First-principles data

Ba3 Cr1 Lu1 S6 (space group R-3c, No. 167); r2SCAN+rVV10; net spin moment: 0.0 μ_B/atom
Sr<sub>2</sub>CoMnO<sub>6</sub> (space group I4/mmm, #139); r2SCAN+U; net spin moment: 0.7 μ_B/atom
Y2RhPt9 (space group P4/mmm); r²SCAN; Y 4d PDOS at E<sub>F</sub> (states/eV/Y atom): 0.21; Rh 4d PDOS at E<sub>F</sub> (states/eV/Rh atom): 1.52; Pt 5d PDOS at E<sub>F</sub> (states/eV/Pt atom): 0.80
AgF<sub>2</sub> (space group I4/mcm, #140); r2SCAN shifted to the HSE06 gap; static index of refraction (electronic only): 2.90; ε<sub>inf</sub>: 8.42; real part of the complex refractive index at 589 nm: 2.39; long-wavelength Δn: 0.622; birefringence at 589 nm: 0.161; energy at which direct absorption first reaches 1 per micrometre: 1.09 eV
Ba<sub>2</sub>CaAs<sub>2</sub> (space group P2<sub>1</sub>/c, #14); r2SCAN+rVV10; mean Bader charge on barium atoms: 1.30 e; mean Bader charge on calcium atoms: 1.35 e; mean Bader charge on arsenic atoms: -1.98 e
C<sub>7</sub>H<sub>8</sub>FNO<sub>2</sub>S (space group P2<sub>1</sub>/c, #14); r2SCAN+rVV10; C 2p PDOS per atom integrated over occupied states: 2.9; normalized first moment of the occupied C 2p projected density of states about the VBM: -4.68 eV; H 1s PDOS per atom integrated over occupied states: 0.6; normalized first moment of the occupied H 1s projected density of states about the VBM: -5.73 eV; O 2p PDOS per atom integrated over occupied states: 4.8; normalized first moment of the occupied O 2p projected density of states about the VBM: -3.29 eV
LiHSeO3 (space group P212121); r²SCAN; Li-site V<sub>zz</sub>: 0.101 ×10²¹ V/m²; η<sub>Q</sub>(Li): 0.35; magnitude of the Li quadrupole coupling constant: 0.097 MHz; highest Li NQR frequency: 0.050 MHz; H-site V<sub>zz</sub>: 2.48 ×10²¹ V/m²; η<sub>Q</sub>(H): 0.20
Pd<sub>2</sub>PtGa (space group P4/mmm, #123); r²SCAN; perceptual lightness L*: 84; a* (CIELAB colour): -2; b*: 3; chroma in the CIE L*a*b* colour space: 4
CoTe<sub>2</sub> (space group P6<sub>3</sub>mc, #186); r2SCAN+rVV10; Co 3d PDOS per atom integrated over occupied states: 8.0; occupied Co 3d band centre relative to E<sub>F</sub>: -1.59 eV; Te 5s PDOS per atom integrated over occupied states: 1.9; occupied Te 5s band centre relative to E<sub>F</sub>: -11.43 eV; Te 5p PDOS per atom integrated over occupied states: 4.2; occupied Te 5p band centre relative to E<sub>F</sub>: -3.22 eV
full-Heusler Co<sub>2</sub>TiGe; r²SCAN; shortest Co–Ge distance: 2.51 Å; shortest Co–Ti distance: 2.51 Å
Ti<sub>5</sub>C<sub>4</sub>O (space group R-3m, #166); r²SCAN; bulk modulus B<sub>0</sub>: 248 GPa
InNbO3 (space group R-3); r²SCAN; bulk modulus B<sub>0</sub>: 29 GPa
WSb<sub>2</sub>O<sub>6</sub> (space group Aea2, #41); r²SCAN; conduction-band effective mass: 1.70 m_e
C2H6KN4O4P (space group Fdd2); r2SCAN+rVV10; G: 14.7 GPa; tensile modulus: 38.4 GPa; Poisson's ratio σ: 0.30; D<sub>calc</sub>: 2.08 g/cm³; bulk modulus under hydrostatic loading: 31.7 GPa; elastic anisotropy (universal index): 1.3
Mg2Hf2Ir3 (space group R-3m); r²SCAN; mean Bader charge on magnesium atoms: 1.54 e; mean Bader charge on hafnium atoms: 1.72 e; mean Bader charge on iridium atoms: -2.18 e
FeGa<sub>2</sub>S<sub>4</sub> (space group I-42m, #121); r²SCAN; Fe-site V<sub>zz</sub>: 13.3 ×10²¹ V/m²; η<sub>Q</sub>(Fe): 0.01; Ga-site V<sub>zz</sub>: 0.184 ×10²¹ V/m²; η<sub>Q</sub>(Ga): 0.07; magnitude of the Ga quadrupole coupling constant: 0.762 MHz; highest Ga NQR frequency: 0.381 MHz